{"compound": "triclinic C8H26Br6O4S4Te", "space_group": "P-1, No. 2", "method": "r2SCAN+rVV10", "density of states effective mass for electrons [m_0]": 5.9, "effective DOS Nc (T = 300 K) [cm⁻³]": 3.6e+20, "CB1–CB2 separation [eV]": 0.03, "effective hole mass [m_0]": 12, "density of states effective mass of holes [m_0]": 8.4, "valence-band effective DOS at 300 K [cm⁻³]": 6.1e+20}
{"compound": "tetragonal HfFe4Ge6", "space_group": "I-42m, No. 121", "method": "r²SCAN", "slope of ln(magnetic moment) vs. ln(volume)": 9.15, "bulk modulus (K) [GPa]": 123}